DFT results

r2SCAN predicts that Au2Co3Cu2N2Ni [Fmmm] has a volume of 11.5 Å³/atom.

PBEsol predicts that CsRbBi2S4 [C2] has a volume of 34.6 Å³/atom.

PBEsol predicts that CHf6Ni2O [C2/m] has a volume of 15.4 Å³/atom.

PET-OMAD-S (machine-learned potential) predicts that Hg2Mg3SSe5Zn [Cm] has a volume of 25.7 Å³/atom.

SevenNet-l3i5 (machine-learned potential) gives Ga4Ir5Ru [P4/mmm] a volume of 14.5 Å³/atom.

SevenNet-0 (machine-learned potential) predicts that BaO8Tl2W2 [R-3m] has a volume of 19.8 Å³/atom.

r2SCAN predicts that AgTiZr [Cm] has a volume of 19.2 Å³/atom.

r²SCAN+rVV10 gives Ta4Ru2NiPdSn4 [I-4] a volume of 19.0 Å³/atom.

PBEsol gives CaGaGeRh2 [P4/nmm] a volume of 17.6 Å³/atom.

r2SCAN gives FeCo3B4 [Cm] (remark: doubtful) a volume of 7.7 Å³/atom.

PET-MAD-S 1.6+D3(BJ) (machine-learned potential) predicts that Cd2MgSTe2 [P3m1] has a volume of 30.6 Å³/atom.

r2SCAN predicts that BrCs2F2I3 [I4mm] has a volume of 38.0 Å³/atom.